Simulation summary

## SiH2CH3 adsorbed on Si-terminated MnP-type RhSi(011) (axes b < a < c) precovered with 12.6 Si per nm², 1.58 nm² cell
rev-vdW-DF2 results
remark: the search may have missed a lower arrangement of the layer
net atoms-in-molecules (AIM) charge of the adsorbate: 0.16 e
ΔWF on adsorption: -0.16 eV
highest adsorbate normal-mode frequency (harmonic approximation): 3020 cm-1

## the reaction IrH(PF3)4* → Ir(PF3)4* + H* on Ir(111) precovered with 5.6 NH per nm², 1.61 nm² cell
r2SCAN+rVV10//rev-vdW-DF2 results
remark: the same calculation in rev-vdW-DF2 missed its lab check on clean surfaces' barriers; the layer has a lower arrangement that the search missed; the search may have missed a lower arrangement of the layer
activation barrier relative to the adsorbed reactant: 0.60 eV
transition-state energy relative to the gas-phase reactant: -0.43 eV

## extra oxygen atom in an interstitial position near the boundary between Al2O3 (amorphous) and MoS2 (monolayer), 2.1 Å into the amorphous Al2O3 from interface 1, bonded to 1 Al + 1 O at charge +2, bonded to 2 Al + 1 H at charge -2
HSE06+D3(BJ) results
remark: one site in one model; a metastable level; the defect moves or rebonds away from this site; this method missed its lab check; includes rebonding
mass-weighted atomic displacement on charge capture or emission, ΔQ (0/-1): 10.6 amu^½ Å

## proton dissociation step [Co(C2H8N2)(H2O)4]^3+ <=> [Co(C2H8N2)(OH)(H2O)3]^2+ + H^+ in water, ligand, in any protonation state: ethylenediamine
r2SCAN-D4/SMD//B3LYP-D4 with no outer waters and a literature proton hydration energy results
remark: the same calculation in ωB97M-V/SMD missed its lab check; the method's mean absolute error on like measurements is 4.0 log units
−log Ka at 25 °C: -3.1